First-principles data

gas-phase reaction CrO2Cl2 + (CH3)3CNH2 → CrO2((CH3)3CNH)Cl + HCl
functional: ωB97X-D3(BJ)
activation entropy at 298 K and 1 bar (from separated reactants, singlet path): -178.4 J/(mol K)
zero-point contribution to the activation enthalpy (from separated reactants, singlet path): -6.9 kJ/mol

gas-phase abstraction Rh(Me-amd)(CO)2 + Cl → Rh(CH3NC(CH3)NCH2)(CO)2 + HCl, Me-amd: N,N'-dimethylacetamidinate
functional: ωB97X-D3(BJ)
activation entropy at 298 K and 1 bar (from separated reactants, doublet path): -131.0 J/(mol K)
zero-point contribution to the activation enthalpy (from separated reactants, doublet path): -8.1 kJ/mol

gas-phase H2 activation by MoI4 through oxidative addition to yield MoH2I4
functional: ωB97X-D3(BJ)
activation entropy at 298 K and 1 bar (from separated reactants, singlet path): -115.2 J/(mol K)
zero-point contribution to the activation enthalpy (from separated reactants, singlet path): 12.9 kJ/mol

ligand-exchange pathway from RuOF4 + SiH2I2 to RuOF3I + SiH2FI in the gas phase
functional: ωB97X-D3(BJ)
activation entropy at 298 K and 1 bar (from separated reactants, singlet path): -174.5 J/(mol K)
zero-point contribution to the activation enthalpy (from separated reactants, singlet path): 1.3 kJ/mol

gas-phase oxidative addition Ru(chd)(CO)2 + HF → RuH(chd)F(CO)2, chd: 1,3-cyclohexadiene
functional: ωB97X-D3(BJ)
activation entropy at 298 K and 1 bar (from separated reactants, singlet path): -140.3 J/(mol K)
zero-point contribution to the activation enthalpy (from separated reactants, singlet path): -2.9 kJ/mol

the gas-phase protolysis GeCl4 + CH3C(O)OH → GeCl3OC(CH3)(O) + HCl
functional: ωB97X-D3(BJ)
activation entropy at 298 K and 1 bar (from separated reactants, singlet path): -164.9 J/(mol K)
zero-point contribution to the activation enthalpy (from separated reactants, singlet path): -10.4 kJ/mol

ligand-exchange pathway from GeH4 + Al(C2H5)3 to GeH3CH2CH3 + AlH(C2H5)2 in the gas phase
functional: ωB97X-D3(BJ)
activation entropy at 298 K and 1 bar (from separated reactants, singlet path): -172.1 J/(mol K)
zero-point contribution to the activation enthalpy (from separated reactants, singlet path): 12.3 kJ/mol

gas-phase ligand exchange Ru(Me-amd)2(CO)2 + SiH(CH3)3 → RuH(Me-amd)(CO)2 + Si(CH3)3(N(C(CH3)(NCH3))(CH3)), Me-amd: N,N'-dimethylacetamidinate
functional: ωB97X-D3(BJ)
activation entropy at 298 K and 1 bar (from separated reactants, singlet path): -245.6 J/(mol K)
zero-point contribution to the activation enthalpy (from separated reactants, singlet path): 14.4 kJ/mol

the gas-phase ligand exchange Cu(acac)2 + Si2H6 → CuH(acac) + CH3C(O)CHC(CH3)OSiH2SiH3, acac: acetylacetonate
functional: ωB97X-D3(BJ)
activation entropy at 298 K and 1 bar (from separated reactants, doublet path): -170.9 J/(mol K)
zero-point contribution to the activation enthalpy (from separated reactants, doublet path): 5.5 kJ/mol

gas-phase abstraction Al(CH3CH(CH3)O)(CH3)2 + F → Al(CH3CH(CH3)O)(CH2)(CH3) + HF
functional: ωB97X-D3(BJ)
activation entropy at 298 K and 1 bar (from separated reactants, doublet path): -141.8 J/(mol K)
zero-point contribution to the activation enthalpy (from separated reactants, doublet path): -5.2 kJ/mol

gas-phase reaction Hf(MeCp)2(CH3)2 + Si(O)(OSiH3)2 → Hf(OSi(OSiH3)2(cyclo[C(CH3)CHCHCHCH]))(MeCp)(CH3)2, second reactant: a molecular model of a silanone, which is an Si=O; surface modeled: silica
functional: ωB97X-D3(BJ)
activation entropy at 298 K and 1 bar (from separated reactants, singlet path): -243.8 J/(mol K)
zero-point contribution to the activation enthalpy (from separated reactants, singlet path): 12.4 kJ/mol

W(CH3)4(OH)2 + H2O → W(CH3)3(OH)3 + CH4 (gas-phase protonolysis)
functional: ωB97X-D3(BJ)
activation entropy at 298 K and 1 bar (from separated reactants, singlet path): -162.4 J/(mol K)
zero-point contribution to the activation enthalpy (from separated reactants, singlet path): 0.5 kJ/mol